First-principles data

rev-vdW-DF2 gives an ordered monolayer of the alkyne C10H18 (R-C≡CH → RCC* + ½ H2, R = octyl) on clean rhodium (111) surface (packing density 4.02 molecules/nm², 1 per supercell) a number of gauche defects in the tails of 0 per cell, a mean number of adsorbate–substrate bonds of 5 per molecule and a mean bonding distance between carbon in the molecule and rhodium in the surface of 2.10 angstrom.
rev-vdW-DF2 gives an ordered monolayer of the carboxylic acid C11H5F17O2 (R-COOH → RCOO* + H*, R = 1H,1H,2H,2H-perfluorodecyl, H* on a surface anion) on rutile GeO2, clean (110) surface (packing density 3.74 molecules/nm², 2 per supercell) (remark: sensitive to the slab's thickness) a number of gauche defects in the tails of 1 per cell, a mean number of adsorbate–substrate bonds of 1.5 per molecule and a mean bonding distance between oxygen in the molecule and germanium in the surface of 2.01 angstrom.
rev-vdW-DF2 predicts that an ordered monolayer of the alcohol C4H10O (R-OH → RO* + ½ H2, R = butyl) on clean copper (100) surface (packing density 4.51 molecules/nm², 2 per supercell) has a number of gauche defects in the tails of 0 per cell, a mean number of adsorbate–substrate bonds of 3 per molecule and a mean bonding distance between oxygen in the molecule and copper in the surface of 2.11 angstrom.
rev-vdW-DF2 gives an ordered monolayer of the carboxylic acid C5H10O2 (R-COOH → RCOO* + ½ H2, R = butyl) on clean aluminum (111) surface (packing density 4.15 molecules/nm², 2 per supercell) a number of gauche defects in the tails of 0 per cell, a mean number of adsorbate–substrate bonds of 2 per molecule and a mean bonding distance between oxygen in the molecule and aluminum in the surface of 1.93 angstrom.